DFT results

We ran rev-vdW-DF2 on the reaction Al(acac)(CH3)* → Al(acac)* + CH3* on Al-terminated θ-CuAl2(001) (acac: acetylacetonate) and found that its Al-C distance in the transition state (breaking bond) is 2.59 Å, its magnitude of the transition state's imaginary frequency (rigid slab) is 82 cm-1, its net Bader charge on the adsorbate in the transition state is -0.61 e and its zero-point correction to the forward barrier is -0.03 eV.
When the conversion of adsorbed Al(CH3)2Cl2 and adsorbed Rh(CO)2 into adsorbed Rh(CH3)(CO)2 and adsorbed Al(CH3)Cl2 on Al/Rh-terminated RhAl(110) is calculated with rev-vdW-DF2 (remark: the saddle is only one stage's, and another may be higher; DFT didn't follow the whole path; the saddle is mainly another motion than the bond's breaking), the Al-C distance in the transition state (breaking bond) is 2.33 Å, the C-Rh distance in the transition state (forming bond) is 2.14 Å, the magnitude of the transition state's imaginary frequency (rigid slab) is 63 cm-1, the net Bader charge on the adsorbate in the transition state is -1.36 e and the zero-point correction to the forward barrier is 0.03 eV.